DFT results

the aqueous cleavage of the Si-O bond of Si(OH)3-OSiH3 (a cluster model of SiO2) by H2F3⁻, 3 further explicit waters, etchant at 1 mol/L, associative path / r2SCAN-D4/SMD//B3LYP-D4 (remark: this method missed its lab check; the change with temperature is unreliable) / log10 of the pseudo-first-order Eyring rate constant per bond in s⁻¹ at 80 °C and 1 mol/L etchant: 4.6
Si-O bond breaking by NH3(aq) in SiO2 modeled as a Si(OH)3-OSiH3 cluster, 3 further explicit waters, etchant at 1 mol/L, associative path / ωB97M-V/C-PCM//B3LYP-D4 (remark: this method missed its lab check; the change with temperature is unreliable) / log10 of the pseudo-first-order Eyring rate constant per bond in s⁻¹ at 80 °C and 1 mol/L etchant: -6.0
hydrolytic cleavage of the hafnium–oxygen bond of the HfO2 model compound Hf(OH)3-OHf(OH)3 by H3O⁺ in aqueous acid, 3 further explicit waters, etchant at 1 mol/L, hydrolysis / r2SCAN-D4/SMD//B3LYP-D4 (remark: this method missed its lab check; the change with temperature is unreliable; the metal has fewer neighbors than in many solids, so may react far more easily than its film; the metal may hold too few waters; ωB97M-V's barriers on metals are below measured ones; forms with a further bridge, which can be much lower, were left out) / log10 of the pseudo-first-order Eyring rate constant per bond in s⁻¹ at 80 °C and 1 mol/L etchant: 3.5 / log10 of the pseudo-first-order Eyring rate constant per bond in s⁻¹ at 160 °C and 1 mol/L etchant: 5.0
Si-Ge bond breaking by H2O in the water-solvated SiH2(GeH3)-GeH3 cluster model of SiGe, 3 further explicit waters, in pure water, associative path / LC-ωPBE-D3(BJ)/SMD//B3LYP-D4 (remark: this method missed its lab check; the change with temperature is unreliable; ωB97M-V's barriers for Ge and SiGe are far above those from measured etch rates) / log10 of the per-bond transition state theory rate in s⁻¹ at 80 °C in pure H2O: -7.2 / log10 of the per-bond transition state theory rate in s⁻¹ at 160 °C in pure H2O: -5.0
native-oxide Si-H bond rupture by HF in aqueous media (Si(OSiH3)2(SiH3)-H cluster model of the oxide on silicon), 3 further explicit waters, etchant at 1 mol/L, associative path / r2SCAN-D4/SMD//B3LYP-D4 (remark: this method missed its lab check; the change with temperature is unreliable) / log10 of the pseudo-first-order Eyring rate constant per bond in s⁻¹ at 80 °C and 1 mol/L etchant: 3.1
Y-O bond breaking by H3PO4(aq) in Y2O3 modeled as an Y(OH)2(H2O)-OY(OH)2(H2O) cluster, 3 further explicit waters, etchant at 1 mol/L, a path on which the metal first binds the new group / PBE0-D3(BJ)/SMD//B3LYP-D4 (remark: this method missed its lab check; the change with temperature is unreliable; the metal has fewer neighbors than in many solids, so may react far more easily than its film; the metal may hold too few waters; ωB97M-V's barriers on metals are below measured ones; forms with a further bridge, which can be much lower, were left out) / log10 of the pseudo-first-order Eyring rate constant per bond in s⁻¹ at 80 °C and 1 mol/L etchant: 6.4 / log10 of the pseudo-first-order Eyring rate constant per bond in s⁻¹ at 160 °C and 1 mol/L etchant: 7.5
the aqueous cleavage of the Si-Si bond of SiF-Si across the dimer of a nine-atom cage cut from Si(100) and capped with H (a cluster model of silicon) by OH⁻, 3 further explicit waters, etchant at 1 mol/L, associative path / LC-ωPBE-D3(BJ)/SMD//B3LYP-D4 (remark: this method missed its lab check; the change with temperature is unreliable) / log10 of the pseudo-first-order Eyring rate constant per bond in s⁻¹ at 80 °C and 1 mol/L etchant: 5.0
the aqueous cleavage of the Si-N bond of Si(NH2)F2-N(SiH3)2 (a cluster model of silicon nitride) by acid hydrolysis with H3O⁺, 3 further explicit waters, etchant at 1 mol/L, associative path / ωB97M-V/C-PCM//B3LYP-D4 (remark: this method missed its lab check; the change with temperature is unreliable; ωB97M-V's Si-N barriers are far below those from measured etch rates) / log10 of the pseudo-first-order Eyring rate constant per bond in s⁻¹ at 80 °C and 1 mol/L etchant: 6.7 / log10 of the pseudo-first-order Eyring rate constant per bond in s⁻¹ at 160 °C and 1 mol/L etchant: 6.1
the aqueous cleavage of the Si-N bond of Si(OH)2-NH in the ring Si(OH)2NH(SiH2NH)2 (a cluster model of silicon nitride) by HF, 3 further explicit waters, etchant at 1 mol/L, associative path / r2SCAN-D4/SMD//B3LYP-D4 (remark: this method missed its lab check; the change with temperature is unreliable; ωB97M-V's Si-N barriers are far below those from measured etch rates) / log10 of the pseudo-first-order Eyring rate constant per bond in s⁻¹ at 80 °C and 1 mol/L etchant: 6.1
oxidation of the Si-Si bond in the silicon cluster model Si(SiH3)(OH)2-SiH3 by aqueous H2O2/HF, 3 further explicit waters, etchant at 1 mol/L, its parts already together, multistep oxidation / LC-ωPBE-D3(BJ)/SMD//B3LYP-D4 (remark: this method missed its lab check; the change with temperature is unreliable) / log₁₀(k_TST/s⁻¹) per bond (80 °C, [preassociated etchant] = 1 M): -4.6
aqueous-phase Ge–H bond breaking induced by HF2⁻ in the GeH2(SiH3)–H cluster representing SiGe, 3 further explicit waters, etchant at 1 mol/L, direct path with no adduct / r2SCAN-D4/SMD//B3LYP-D4 (remark: this method missed its lab check; the change with temperature is unreliable; ωB97M-V's barriers for Ge and SiGe are far above those from measured etch rates) / log10 of the pseudo-first-order Eyring rate constant per bond in s⁻¹ at 80 °C and 1 mol/L etchant: -5.8
aqueous oxidation of the Si-Si bond of Si(BH3⁻)(SiH3)(OH)-SiH3 (a cluster model of silicon with boron) by peracetic acid, 3 further explicit waters, etchant at 1 mol/L, one-step oxidation / ωB97M-V/C-PCM//B3LYP-D4 (remark: this method missed its lab check; the change with temperature is unreliable) / log10 of the pseudo-first-order Eyring rate constant per bond in s⁻¹ at 80 °C and 1 mol/L etchant: -4.7